Computed values

gallium substituting for silicon near the interface of amorphous SiO$_2$ on amorphous InGaZnO$_4$, within a-SiO$_2$, 5.7 Å beyond interface 2, first shell of 4 O by HSE06 (remark: one site in one model; a metastable level; this method missed its lab check) -> vertical level above valence band of amorphous InGaZnO4 (charge 0 to -1) 2.80 eV, relaxation energy after the vertical transition (charge 0 to -1) 1.88 eV, mass-weighted displacement ΔQ between the charge states (0/-1) 5.3 amu^½ Å